Computed values

HfC (Fm-3m), Zr migration by the vacancy mechanism, on Hf's site, paired with a vacancy of Hf, rich limits set by the pure elements or spontaneous vacancies, ignoring other compounds by PBEsol on r2SCAN geometries (remark: the same calculation in r2SCAN missed its lab check; a lower path may be missing; diffusion in real samples may be far faster) => Q with thermal equilibrium vacancies (Hf-rich limit) 13.04 eV, Q with thermal equilibrium vacancies (C-rich limit) 11.82 eV
nitrided SiO2 layer on the basal faces of 4H-SiC, C atom (bonded to 3 Si at 1.85 to 1.88 Å; 0.0 Å from the defect's centre; 1.0 Å into the 4H-SiC from the interface at the C face (000-1) of 4H-SiC) at a C dangling bond (backed by three Si) (charge 0; spin moment 1 μB; 1.0 Å into the 4H-SiC from the interface at the C face (000-1) of 4H-SiC) in a stack by HSE06 (remark: one small model of the interface) => ground-state C partial charge from intrinsic atomic orbitals -0.81 e
a single Bi adatom at a B step (with a triangular microfacet) of Ru(0001) by transition-state theory on RPBE with PBEsol's prefactor (remark: the same calculation in r2SCAN+rVV10 missed its lab check on barriers; the prefactor is assumed, and may be tenfold off) => single-path rate of adatom descent at the step via atomic exchange at 25 °C 2.1e-06 s⁻¹, single-path rate of adatom descent at the step via atomic exchange at 100 °C 0.0077 s⁻¹, single-path rate of adatom descent at the step via atomic exchange at 250 °C 89 s⁻¹, single-path rate of adatom descent at the step via atomic exchange at 400 °C 16000 s⁻¹
SnS-structured monolayer SnSe, at +2% strain along the zigzag axis with the other axis held, in a form that is relaxed from a start with the two planes slid opposite ways, and the metals close together between the chalcogens, on the polar form's lattice by PBEsol (remark: not checked against measurements; the polar form is unstable) => energy relative to the polar phase 355.54 meV per 4-atom cell
reaction CHCN* → CH* + CN* on Al/Cu-terminated η2-CuAl(001) (axes b < c < a) by RPBE//rev-vdW-DF2 => activation barrier relative to the adsorbed reactant 2.14 eV
the reaction Al(C2H5)2* + CuCl* → Al(C2H5)2Cl* + Cu* on Al/Cu-terminated θ-CuAl2(101) by rev-vdW-DF2 (remark: the saddle is only one stage's, and another may be higher; DFT didn't follow the whole path) => Cu-Cl separation at the saddle point for the dissociating bond 2.96 angstrom, TS Al···Cl distance (bond formation) 2.56 angstrom, imaginary frequency of the transition state (magnitude, rigid slab) 39 1/cm, net Bader charge of the adsorbate at the transition state -1.14 e, zero-point vibrational energy correction to the forward reaction barrier 0.00 eV
ligand-loss step (cyclo[C(CHCH3)CHCHCHCH])Ir(COD)(ad) → cyclo[C(CHCH3)CHCHCHCH](ad) + Ir(COD)(ad) on the (211) facet of Ir, cod: 1,5-cyclooctadiene by harmonic transition-state theory on r2SCAN+rVV10//rev-vdW-DF2 (remark: the same calculation in rev-vdW-DF2 missed its lab check on barriers) => log10 of the reverse rate constant in s⁻¹ at 300 °C, per site at unit coverages -3.1
α-Al2O3 (R-3c), Pt on Al's site, charge -3, Pt relaxed off the site, no free-carrier scattering, averaged over directions by HSE06 (partly with r2SCAN force constants) + T-matrix and Boltzmann transport (remark: the same calculation in r2SCAN missed its lab check on dopants that give free carriers; the defect's scattering is probably a little low; may not be converged in the phonon mesh) => lattice thermal conductivity κ_L (300 K, 1e17 defects/cm³) 37.3 W m⁻¹ K⁻¹, lattice thermal conductivity at room temperature for a defect concentration of 1 × 10¹⁸ cm⁻³ 36.7 W m⁻¹ K⁻¹, k_L (300 K, defect conc. 1e19 cm⁻³) 32.6 W m⁻¹ K⁻¹, lattice thermal conductivity κ_L (300 K, 1e20 defects/cm³) 19.3 W m⁻¹ K⁻¹
amorphous oxide of In and Zn in the atomic ratio 2:1, O atom (bonded to 4 In; 3.09 Å from the defect) at an O vacancy holding two H (charge +2; as one H on metal and a hydroxyl; the missing O was bonded to 4 In; nearest metals In at 2.1 Å, In at 2.3 Å, In at 2.3 Å, In at 2.7 Å and Zn at 3.7 Å) by r²SCAN (remark: not checked against measurements; a learned potential made the glass; without the cell's charged background, about 0.2 eV higher per unit of positive charge; with the core hole its sign may differ) => ΔE_B(O 1s, initial state) with respect to the pristine-film O average 0.44 eV, initial-state O 1s core-level shift (CLS) from the same atom's binding energy in the pristine structure 0.03 eV
non-crystalline In–Ga–Zn oxide with [In]:[Ga]:[Zn] = 5:1:6, O atom (bonded to 3 In; 2.91 Å from the defect) at an O vacancy holding one H (charge -1; as H on metal; the missing O was bonded to 3 In and 1 Ga; nearest metals In at 2.2 Å, In at 2.6 Å, Ga at 2.7 Å, In at 2.8 Å and In at 3.3 Å) by HSE06 on r2SCAN geometries (remark: such values missed their lab check; a learned potential made the glass; it may ionize in a larger cell; metals trap two of the electrons, and in HSE06 such forms are almost never as stable as charge +1) => NQCC C_Q for ¹⁷O 5.77 MHz
aqueous Ti–N bond cleavage by H2O in Ti(OH)3-NHTi(OH)3 (oxidized Ti nitride surface cluster), 3 further explicit waters, in pure water, hydrolysis by PBE0-D3(BJ)/SMD//B3LYP-D4 (remark: this method missed its lab check; the change with temperature is unreliable; the metal has fewer neighbors than in many solids, so may react far more easily than its film; the metal may hold too few waters; ωB97M-V's barriers on metals are below measured ones; forms with a further bridge, which can be much lower, were left out) => log10(k_Eyring/s⁻¹) per bond at 80 °C in pure water 9.8, log10(k_Eyring/s⁻¹) per bond at 160 °C in pure water 9.6
glassy In2O3, O atom (bonded to 3 In; 3.31 Å from the defect) at interstitial H (charge -1; as H on metal; nearest metals In at 1.9 Å, In at 2.8 Å, In at 2.8 Å, In at 3.1 Å and In at 3.5 Å) by r²SCAN (remark: such values missed their lab check; a learned potential made the glass; usually not the lowest form at this charge) => NQCC C_Q for ¹⁷O 3.32 MHz, quadrupole asymmetry parameter η 0.70
zircon (ZrSiO4), Bi_Si center by HSE06 (remark: this method missed its lab check) => maximum stable charge state 1 e, lowest charge state that is stable -1 e
reaction Mo(CH2CHCH2)Cp(CO)2* → Mo(cyclo[CCHCHCHCH])(CH2CHCH2)(CO)2* + H* on Mo(321) precovered with 6.6 CO per nm², 1.67 nm² cell by harmonic transition-state theory on rev-vdW-DF2 (remark: this method missed its lab check on clean surfaces' barriers; an adsorbate's ring lies on the surface, and has nearly left its metal; the barrier may be far too high, as the path may not begin at the reactant's lowest pose; the barrier may be too low, as DFT didn't follow the whole path; may be too fast, as any rise to the separated fragments isn't counted) => log10 k_f(200 °C) in s⁻¹ -2.7, log10 k_f(300 °C) in s⁻¹ 0.2, log10 k_f(400 °C) in s⁻¹ 2.3
reactant complex of the gas-phase protolysis Sc(acac)3 + HI → Sc(acac)2I + Hacac, singlet; Hacac: acetylacetone (enol), acac: acetylacetonate by ωB97M-V//ωB97X-D3(BJ) (remark: not checked against measurements) => enthalpy relative to the separated reactants at 298 K -17.1 kJ mol⁻¹
amorphous SiO2 with 4.1 OH/nm², band of the O-H stretch of hydrogen-bonded OH bonded to Si (the higher in wavenumber of 2 such; one mode per cell) at the reacting site before the step O-H* + SiMe3(OEt) → O-SiMe2(OEt)* + CH4, 1.5 nm² cell by r2SCAN+rVV10 (remark: such values missed their lab check in r2SCAN+rVV10; one small patch, and a learned potential made the glass) => harmonic frequency 3604 1/cm, harmonic frequency with H replaced by D 2624 1/cm
amorphous oxide of In and Ga in the atomic ratio 1:2, Ga atom (bonded to 4 O at 1.81 to 1.87 Å), defect-free, quenched sample 8 by r2SCAN with semicore states (remark: such values missed their lab check; a learned potential made the glass) => gallium-71 quadrupolar coupling C_Q 21.9 MHz
amorphous oxide of Ga and Zn in the atomic ratio 1:5, O atom (bonded to 1 Ga and 3 Zn at 1.95 to 2.11 Å), defect-free, quenched sample 3 by r2SCAN with semicore states (remark: such values missed their lab check; a learned potential made the glass) => NQCC C_Q for ¹⁷O 2.00 MHz
amorphous oxide of In and Ga in the atomic ratio 2:1, O atom (neighbours In at 2.08 Å (which has 5 O), In at 2.09 Å (5 O), In at 2.24 Å (6 O); 2.63 Å from the defect) at an O vacancy (charge +2; the missing O was bonded to 2 In and 1 Ga; nearest metals Ga at 2.1 Å, In at 2.3 Å, In at 2.4 Å, In at 3.4 Å and In at 3.6 Å) by LAK ΔSCF on r2SCAN geometries (remark: not checked against measurements; a learned potential made the glass; without the cell's charged background, about 0.2 eV higher per unit of positive charge) => O 1s core-level binding energy shift relative to the O average in the defect-free film -0.15 eV
Ni interstitial in hydrogenated amorphous silicon carbonitride (a-SiCN:H, 21 at.% H), charge -1, Fermi level at mid-gap, mean over cells' lowest sites by r²SCAN (remark: not checked against measurements; the glass is a bond-switching model; the guest binds to a flaw of the glass in some cells; the glass settled further in some cells) => formation energy in the Ni-rich limit (bulk Ni reference) 0.63 eV, solution energy referenced to the isolated Ni atom -3.96 eV
4H-SiC (P63mc), F on C's site next to vanadium (V, which isn't a vacancy) on Si's site, 4H polytype, charge -1, spin 3/2, on the hexagonal site of Si and the quasi-cubic site of C, about Cs symmetry by r2SCAN on HSE06 geometries => N↑ − N↓ summed over all C atoms 0.23 electrons, N↑ − N↓ summed over all F atoms 0.07 electrons, N↑ − N↓ summed over all Si atoms 0.53 electrons, N↑ − N↓ summed over all V atoms 2.17 electrons
Ge(100)-(2×1):F with one F on each dimer atom, etch step (*Ge)GeF3 + Br(g) → *Ge• + GeBrF3(g) (Br• breaking the last Ge-Ge back bond; once the site has reacted with 2 F2), 1.28 nm² cell by rev-vdW-DF2//r2SCAN+rVV10 (remark: r2SCAN+rVV10 missed its lab check on barriers; a barrierless path may exist; any barrier to the etchant's arrival is left out; its electronic state is in doubt; other bonds change too; semilocal DFT tends to lower or remove radicals' barriers; the saddle covers only a later part of the step; the saddle covers only part of the step) => activation energy of the reverse reaction, measured from the adsorbed products 0.46 eV
reaction Ta((CH3)3CN)(HN(CH3)2)N* → Ta((CH3)3CN)N* + HN(CH3)2* on N-terminated ε-TaN(10-11) by harmonic transition-state theory on optB88-vdW//rev-vdW-DF2 (remark: the same calculation in rev-vdW-DF2 missed its lab check on barriers; the barrier may be far too high, as the path may not begin at the reactant's lowest pose; the saddle is mainly another motion than the bond's breaking) => log10 k_f(200 °C) in s⁻¹ 0.1, log10 k_f(300 °C) in s⁻¹ 2.4, log10 k_f(400 °C) in s⁻¹ 4.1, log10 of the reverse rate constant in s⁻¹ at 300 °C, per site at unit coverages 2.2
Zr-substitutional Fe in freestanding ML 1T-ZrSe2 by HSE06 (remark: such values missed their lab check) => (2−/−) defect level above the top of the valence band 1.03 eV, (2−/−) defect level below the bottom of the conduction band 0.17 eV, absolute (-1/-2) transition level (vacuum level = 0) -5.15 eV
[HfF3(H2O)5]⁺(aq) + F⁻(aq) ⇌ [HfF4(H2O)4](aq) + H2O by PBE0-D3(BJ)/SMD//B3LYP-D4 with 12 explicit outer waters (remark: the same calculation in ωB97M-V/SMD missed its lab check; the method's mean absolute error on like measurements is 3.3 log units) => log K for binding at 25 °C 3.3
non-crystalline In–Ga–Zn oxide with [In]:[Ga]:[Zn] = 2:1:1, O atom (neighbours Ga at 1.82 Å (which has 4 O), Zn at 2.08 Å (4 O), Zn at 2.09 Å (4 O), In at 2.26 Å (4 O); 2.1 Å from the defect) at an O vacancy (charge 0; the missing O was bonded to 1 In and 2 Ga; nearest metals In at 1.6 Å, Ga at 1.7 Å, Ga at 2.2 Å, Zn at 3.4 Å and Zn at 3.5 Å) by LAK with a full core hole on r2SCAN geometries (remark: such values missed their lab check; a learned potential made the glass) => E_onset(with defect) − E_onset(without defect) for the same atom's O K-edge absorption -0.43 eV, shift in the center of gravity of the O K-edge absorption relative to the same atom without the defect -0.06 eV
Ge-Ge scission by NH2O⁻(aq) (Ge model cluster: GeH2(OH)-GeH3), 3 further explicit waters, etchant at 1 mol/L, associative path by ωB97M-V/SMD//B3LYP-D4 (remark: this method missed its lab check) => electronic energy of the reactant complex relative to the isolated reactants -48.7 kJ mol⁻¹, electronic energy ΔE of the first intermediate (an adduct) with the separated reactants as zero -49.8 kJ mol⁻¹, electronic energy at the second saddle point (breaking Ge···Ge bond) with the separated reactants taken as zero 2.8 kJ mol⁻¹, INT2 electronic energy relative to infinitely separated reactants (bond broken, new substituent on the central atom) -9.1 kJ mol⁻¹, ΔE(TS3, H transfer) relative to isolated reactants 31.3 kJ mol⁻¹, ΔE_elec of the product complex vs. separated reactants -42.4 kJ mol⁻¹
TiF3-NH2 + OH⁻ reaction in water (Ti–N cleavage, cluster model of an oxidized Ti nitride surface), 3 further explicit waters, etchant at 1 mol/L, hydrolysis by PBE0-D3(BJ)/SMD//B3LYP-D4 (remark: this method missed its lab check; the change with temperature is unreliable; the metal has fewer neighbors than in many solids, so may react far more easily than its film; the metal may hold too few waters; ωB97M-V's barriers on metals are below measured ones) => common logarithm of the transition-state theory (TST) rate per bond per second in 1 molar etchant at 80 °C 7.8
one additional Ar atom incorporated in an amorphous Ti37Al27C36 matrix, in one cell, at the highest saddle of the easiest endless path, with nearby atoms Ti 2.30, C 2.48, Al 2.56, Ti 2.63 Å away, without zero-point energy by r²SCAN (remark: not checked against measurements; a saddle's energy may be too low, if the glass itself settled; an unconverged hop may be higher; for H in metallic glasses such barriers are mostly above the measured ones; a learned potential made the glass) => permeation barrier per Ar atom with respect to Ar gas 6.62 eV
AlOs (Pm-3m, #221), isolated [111] wire in vacuum, 0.45 nm in diameter,, 6 atoms per repeat, as Al3Os3 by PBEsol on rescaled r2SCAN geometries (remark: not checked against measurements) => formation energy per atom relative to the parent bulk crystal at 0 K 2.051 eV atom⁻¹, energy relative to bulk, normalised to the nominal surface area (T = 0 K) 2.72 J m-2
SiH2I2 on nickel-terminated δ-Ni2Si(100) (axes b < a < c) with a pre-existing CO coverage of 5.7 per nm², 1.05 nm² cell by rev-vdW-DF2 (remark: the layer rearranges into a higher form than its reference, and a lower one may exist; it may split as it lands) => net Bader charge of the adsorbate -0.01 e, work-function difference between the surface with and without the adsorbate -0.13 eV, highest harmonic wavenumber of the adsorbate 2181 1/cm
(110)-oriented silicon with hydrogen surface termination outside the reaction site, band of the Ge-H stretch of GeH bonded to Ge and two Si (one mode per cell) at the reacting site before the step CH3* + H* → CH4(g) (at two bonded surface atoms (Ge-CH3 and Ge-H)), 1.3 nm² cell by r2SCAN+rVV10 (remark: not checked against measurements) => out-of-plane IR intensity per cell 17 km/mol